When BaGa2Te4 (Cccm) is calculated with GLLB-SC, the effective mass of electrons is 0.27 m₀. When CuFeCoSn2 (Pmma) is calculated with PBEsol, the net magnetization is 0.25 μB/atom. We ran SOGGA on tetragonal TaMn4Al3 (P4/mmm) and found that its net magnetization is 0.91 μB/atom. When Sn substituting for Ge in Ti2Ge (I4/mmm) (1 in 10) is calculated with HSE06, the N(E) within ~0.4 eV of E_F is 0.731 states/eV per atom. We ran r2SCAN on a neutral Zr vacancy (11-fold site) in Zr2Ni3Sn2 (R3m) (28-atom cell) and found that its N(E) within ~0.4 eV of E_F is 0.564 states/eV per atom. When the point defect P_Se (site 2 of 5) in monoclinic ordered HfS0.75Se1.25 (Pm) (substituted fraction x = 1/10) is calculated with HSE06+D3(BJ) (remark: doubtful), the calculated largest spacing between adjacent energy levels near the Fermi level is 0.942 eV. We ran BLYP on the point defect V_Si[0] (site 2 of 2) in monoclinic Hf3Si3N8 (C2) (28 atoms/cell) (remark: doubtful: the moment doesn't fit the electron count, so bands are partly filled on this k-mesh) and found that its total spin magnetic moment of the cell is 1.852 μB and its largest atomic spin magnetic moment is 0.372 μB. When the (0 1 0) face of orthorhombic barium nickel tetrafluoride (Cmc21) (film thickness 7.2 Å) is calculated with PBEsol, the γ_surf is 0.29 J/m2. We ran r2SCAN+SOC on RhPd2Pt6 (Immm) and found that its volume is 15.0 A^3/atom. When orthorhombic Nb11W (Immm) is calculated with r2SCAN, the N(E) within ~0.4 eV of E_F is 1.273 states/eV per atom. We ran PBEsol on tetragonal FePdP (P4/nmm) and found that its N(E) within ~0.4 eV of E_F is 0.955 states/eV per atom. We ran r2SCAN on HfFeIr2CoNiGa2 (I212121) and found that its N(E) within ~0.4 eV of E_F is 0.452 states/eV per atom, its spin polarization ratio near the Fermi energy is -6.55 % and its largest atomic spin magnetic moment is 2.961 μB. We ran OFR2 on the point defect Ge_S in zincblende cadmium monosulfide (substituted fraction x = 1/16) and found that its total spin magnetic moment of the cell is 2 μB and its largest atomic spin magnetic moment is 0.464 μB. When the (1 0 0) face of melilite-type Be2Y2SiO7 (film thickness 7.3 Å) is calculated with HSE06, the calculated bandgap is 5.47 eV. We ran r2SCAN on the (10-10) face of hexagonal Pt5Ni (P-62m) (film thickness 12.2 Å) and found that its N(E) within ~0.2 eV of E_F is 1.152 states/eV per atom, its spin polarization ratio near the Fermi energy is -31.84 % and its largest atomic spin magnetic moment is 1.227 μB. When orthorhombic Mo3ReS6Te2 (Pmm2) is calculated with rVV10, the formation enthalpy is -0.64 eV per atom. We ran LDA on the (11-20) face of hexagonal Mn2IrN (P-6m2) (film thickness 4.0 Å) (remark: doubtful: it includes the strain energy of another functional's geometry) and found that its γ_surf is 4.18 J/m2. When the point defect Pt_Fe[0] in tetragonal MnFe2PtNi12 (I4/mmm) (32-atom supercell, referenced to the pure elements) is calculated with PBEsol, the defect formation energy is 0.25 eV. We ran HSE06 on a neutral N vacancy (site 1 of 8) in In3Al5N8 (Cm) (48-atom cell) and found that its calculated largest spacing between adjacent energy levels near the Fermi level is 3.042 eV and its calculated electronic gap between occupied and empty levels is 0.000 eV. We ran r2SCAN on the point defect Cd_Yb[0] (14-fold site) in tetragonal Yb5Cu2Cd (I4/mcm) (32-atom supercell, referenced to the pure elements) (remark: doubtful) and found that its defect formation energy is -0.09 eV. When hexagonal Mg2IrAl3 (P63/mmc) is calculated with r2SCAN+D3(BJ)-ATM, the volume is 16.4 A^3/atom. When a neutral S vacancy (site 2 of 2) in La2S3 (C2/m) (30-atom cell, La-rich) is calculated with r2SCAN+D3(BJ), the defect formation energy is 0.98 eV. We ran r2SCAN+D3(BJ) on W3VS4Se4 (P3m1) and found that its a-axis lattice constant is 3.233 Å and its lattice parameter c is 25.32 Å. When orthorhombic Ni6InPdSn3Sb (Pmm2) is calculated with vdW-DF2, the N(E) within ~0.4 eV of E_F is 0.714 states/eV per atom and the E_mix (ref. Ni6In2Sn3Sb and Ni6Pd2Sn3Sb, both Pmm2) is -6.582 meV atom⁻¹. We ran HISS+SOC on Be substituting for Ni in Ni3Si (Pm-3m) (1 in 24) and found that its N(E) within ~0.4 eV of E_F is 0.212 states/eV per atom. When a neutral Cu vacancy in Hf4CuGa (P4/mcc) (24-atom cell, from the pure elements) is calculated with PBEsol, the defect formation energy is 1.36 eV. We ran PBEsol on tetragonal ordered LiMg0.5Cd0.5As (P-4m2) and found that its a-axis lattice constant is 4.384 Å, its lattice parameter c is 6.184 Å, its density is 4.198 g/cm^3, its mean nearest-neighbour distance is 2.674 Å and its mean interatomic distance between magnesium and its 4 nearest neighbouring atoms is 2.658 Å. When the (1 0 0) face of tetragonal Cu2CdSiS4 (I-42m) (film thickness 10.8 Å) is calculated with PBEsol, the E_vac − E_CBM is 4.94 eV. When Ni3Cu (R-3m) is calculated with HSE06 (remark: doubtful: it includes the strain energy of another functional's geometry), the formation enthalpy is -0.06 eV per atom. We ran r2SCAN on the (0001) face of rhombohedral Au3ZnSn3 (R-3) (film thickness 11.5 Å) and found that its N(E) within ~0.2 eV of E_F is 0.406 states/eV per atom. We ran mTASK on Mn3Al2B2 (Cmmm) and found that its N(E) within ~0.2 eV of E_F is 0.364 states/eV per atom, its spin polarization ratio near the Fermi energy is -21.09 % and its largest atomic spin magnetic moment is 3.297 μB. We ran EAM (force field) on tetragonal AgAl6 (I4/mmm) and found that its lowest zone-centre optic mode frequency (negative when imaginary) is 59.81 1/cm.